Computed values

Task: estimate the HSE03 result for Hf3BN2 [Immm] (-2.25% biaxial strain in the (001) plane).
Answer: atomic volume 11.9 A^3/atom